Simulation summary

| compound | symmetry | system | experimental value | theory | remark | result |
|---|---|---|---|---|---|---|
| CuZr2 | - | (001) film, about 11 Å thick | - | PBEsol | - | work function 4.05 eV |
| (001)-oriented rock salt NiO surface | - | film thickness 6.3 Å | NiO (NaCl type, Fm-3m): work function 5.55 eV | PBE | not the ground state | work function 4.37 eV |
| NbCo<sub>2</sub>Ni | P4/mmm | - | - | PBEsol | - | electronic DOS in a window of about ±0.4 eV centered on the Fermi energy 0.722 states/eV per atom; largest local magnetic moment (spin contribution) 0.421 Bohr magnetons; G<sub>H</sub> 130.7 GPa; Young's modulus (Voigt–Reuss–Hill average) 333.7 GPa; single-crystal elastic constant C11 382.8 GPa; single-crystal elastic constant C12 170.5 GPa |
| MgCdS<sub>2</sub> | R3m | - | - | r2SCAN | - | formation energy -1.22 eV/atom |
| InGaSSe | P3m1 | point defect As<sub>S</sub> (site 1 of 4), doped with 8.33% arsenic | - | PBE | doubtful | total magnetic moment per cell 0.118 Bohr magnetons; largest local magnetic moment (spin contribution) 0.020 Bohr magnetons |
| bcc Cr | - | - | - | PBEsol | - | electronic DOS in a window of about ±0.4 eV centered on the Fermi energy 0.732 states/eV per atom |
| MoSeTe | - | 2D form | - | PBE | doubtful: it includes the strain energy of another functional's geometry | formation energy -0.45 eV/atom |
| (10-10)-oriented delta-AuSn surface | P6<sub>3</sub>/mmc | film thickness 3.8 Å | - | PBEsol | - | electronic DOS in a window of about ±0.2 eV centered on the Fermi energy 0.649 states/eV per atom |
| Na<sub>2</sub>SiO<sub>3</sub> | Cmc2<sub>1</sub> | point defect V<sub>Na</sub><sup>×</sup>, periodic cell with 36 atoms | - | PBEsol | doubtful | total magnetic moment per cell 1 Bohr magnetons |
| C16 Zr<sub>2</sub>Ni | I4/mcm | point defect Ta<sub>Zr</sub>, substitution level 1/16 | - | PBE | - | lattice parameter a 6.485 angstrom; unit cell dimension c 5.206 angstrom; ⟨d<sub>NN</sub>⟩ (dopant site, 15-fold coordination) 3.120 angstrom; lattice volume change on a per-atom basis -1.115 % |
| AlP | Imm2 | under +0.8% of biaxial strain in the (110) plane | - | PBE | - | lattice parameter a 3.875 angstrom; unit cell dimension b 3.924 angstrom; unit cell dimension c 5.550 angstrom |
| Si<sub>4</sub>Ge<sub>3</sub>Sn | P3m1 | point defect Ge<sub>Si</sub><sup>×</sup> (next to 1 Ge and 3 Sn), 32-atom cell, chemical potentials of the pure elements | - | LAK | doubtful: it includes the strain energy of another functional's geometry | E<sub>f</sub> -0.01 eV |
| CoNiSi<sub>4</sub> | P4/mmm | point defect V<sub>Ni</sub><sup>×</sup>, 24-atom cell, chemical potentials of the pure elements | - | r2SCAN | - | E<sub>f</sub> 2.87 eV |
| Sn2GeSi | R3m | (11-20) surface, 6.4 Å film, hydrogen-capped | - | PBE | - | ionization potential 4.64 eV |
| (110)-oriented GaAs surface | - | film thickness 12.2 Å | ionisation energy 5.47 eV ((110) face, 300 K, photoelectric threshold) | revPBE+D3 | - | ionization potential 4.74 eV |
| Ga<sub>6</sub>Te<sub>3</sub>SeS<sub>2</sub> | - | point defect Te<sub>S</sub><sup>×</sup> in a sheet, 36-atom cell, chemical potentials of the pure elements | - | PBEsol | - | E<sub>f</sub> 0.45 eV |